Calculated properties

compound; method; result
AgGaS₂(110)/Ta₃N₅(001) junction; r²SCAN+rVV10; "work of separation 1.39 J/m²; shortest distance across 1.92 Å; interface dipole 1.37 eV"
Zn(0001)/Ir(111) junction; r²SCAN+rVV10; "work of separation 4.12 J/m²; shortest distance across 2.63 Å; contact potential -1.19 eV"